Simulation summary

DFT-HSE06 run on Ca7Mg2N6 [C2/m, monoclinic] finished: length of lattice vector a = 6.101 Å, b-axis length = 12.52 Å, cell length c = 6.389 Å
DFT-PBEsol run on Ag2HgSI2 [Cmc21, orthorhombic] finished: bulk modulus B = 31 GPa
DFT-PBEsol run on Ti2Pd3 [C2/m, monoclinic], substitutional Cd on the Ti site, 1 out of 12 finished: substitution energy = 0.6 eV
HISS run on Zr3InN2 [P63/mmc], S substituting for N, 1 in 12 finished: DOS within ~0.4 eV of EF = 0.321 states/eV per atom
DFT-r2SCAN run on YRhAl4Ge2(11-20) slab [R-3m, rhombohedral], 8.2 Å thick film finished: work function φ = 4.0 eV
DFT-HSE06 run on RbAgC2 [P4/mmm], As substituting for C, 1 in 16 (remark: doubtful: it includes the strain energy of another functional's geometry) finished: substitution energy = 1.8 eV
SevenNet-l3i5 (machine-learned potential) run on ordered In0.8Al0.2As0.2Sb0.8 [P1, triclinic], substitutional Ga on the In site (site 4 of 4), 1 out of 12 finished: substitution energy = -0.1 eV
DFT-PBEsol run on Ca14Mg4SN11 [P1, triclinic] finished: largest local spin magnetic moment μ_spin = 0.048 μB
MACE-MPA-0 (machine-learned potential) run on Co6Pd2FeNi [Amm2, orthorhombic] finished: bulk modulus B = 174 GPa
PBE0 run on ReGe5N6O3 [P1, triclinic], dopants far apart (remark: doubtful: it includes the strain energy of another functional's geometry) finished: pair interaction energy (negative = attractive) = -0.068 eV
HSE12s run on LiH2N, substitutional Ni on the Li site in a sheet, 12.5% Ni substitution finished: total magnetic moment per cell = 1 μB, largest local spin magnetic moment μ_spin = 0.955 μB
DFT-r2SCAN run on Ni2In3 [P-3m1, trigonal], substitutional Pt on the Ni site, 1 out of 12 finished: length of lattice vector a = 4.396 Å, cell length c = 5.328 Å, mean dopant–neighbour distance over the 11 closest atoms = 2.819 Å, ΔV_atom/V_atom = 1.346 %
DFT-PBEsol run on Ir5Rh3 [Cmmm, orthorhombic], substitutional Pt on the Rh site (next to 10 Ir and 2 Rh), 1 out of 12 finished: substitution energy = 0.3 eV
DFT-PBEsol run on Ba2CuZn3Sn4 [C222, orthorhombic] finished: DOS within ~0.4 eV of EF = 0.318 states/eV per atom
DFT (LDA) run on ordered AlP0.5Sb0.5(110) slab [I-42d, tetragonal], 8.2 Å thick film finished: electron affinity = 4.5 eV
DD-r²SCANH run on KInF3 [R-3, rhombohedral] finished: computed band gap = 5.6 eV
DFT-r2SCAN run on KSnH [Ama2], (100) surface, 14.0 Å film finished: computed Eg^dir = 0.269 eV
DFT-PBEsol run on LuScO2 [R-3m] finished: arithmetic mean of the Voigt and Reuss shear moduli = 58.67 GPa, Young's modulus (Voigt–Reuss–Hill average) = 152.9 GPa, C11 = 192.2 GPa, C12 = 68.40 GPa, C13 = 97.18 GPa, C33 = 294.0 GPa
LDA+U run on ZrS3 [P21/m], Co substituting for S (site 1 of 3), 1 in 24 (remark: doubtful: the moment doesn't fit the electron count, so bands are partly filled on this k-mesh) finished: total magnetic moment per cell = 1.104 μB, largest local spin magnetic moment μ_spin = 1.647 μB
DFT (LDA) run on ordered In0.125Ga0.875P0.625As0.375 [Pm, monoclinic] finished: computed widest gap in the density of states around EF = 0.659 eV, computed HOMO-LUMO energy gap ΔEHL = 0.659 eV
B3LYP run on Na2Ti6O13 [C2/m, monoclinic] finished: computed widest gap in the density of states around EF = 4.857 eV, computed HOMO-LUMO energy gap ΔEHL = 4.857 eV [expt.: band gap 3.5 eV (powder)]
DFT-r2SCAN run on W4Mo3 [C2/m, monoclinic], neutral W-site vacancy (site 2 of 2), Mo-rich limit, 28-atom supercell finished: E_f = 3.6 eV
MACE-MPA-0 (machine-learned potential) run on Cr3W3Os2S8 [P1, triclinic] finished: volume = 15 Å³/atom
r²SCAN+D3(BJ) run on Hf2ZrSnS8 [Pm, monoclinic] finished: heat of formation = -1.5 eV per atom